{"formula": "La2O5C", "sg": "C2/c, no. 15", "xc": "SCAN", "net magnetization [μB per atom]": 0.0}
{"formula": "Al2Ni3Ge2", "sg": "R-3m, no. 166", "xc": "PBEsol", "net magnetization [μB per atom]": 0.0}
{"formula": "Al4PdF15", "sg": "P-1, no. 2", "xc": "r²SCAN", "remark": "the magnetic order is undecided", "net magnetization [μB per atom]": 0.1}
{"formula": "Mo7Ta16AuO48", "sg": "P-1, no. 2", "xc": "r2SCAN+U", "remark": "the magnetic order is undecided", "net magnetization [μB per atom]": 0.0}
{"formula": "GdAg15Al7B8O32H", "sg": "P1, no. 1", "xc": "HSEsol", "remark": "the magnetic order is undecided", "net magnetization [μB per atom]": 0.1}
{"formula": "Bi2Ti2CsO", "sg": "P4/mmm, no. 123", "xc": "r2SCAN+rVV10", "remark": "the magnetic order is undecided", "net magnetization [μB per atom]": 0.0}
{"formula": "InRh2Ca2", "sg": "Immm, no. 71", "xc": "r²SCAN", "net magnetization [μB per atom]": 0.0}
{"formula": "K2VSeO5F", "sg": "P21/c", "xc": "r²SCAN", "net magnetization [μB per atom]": 0.0}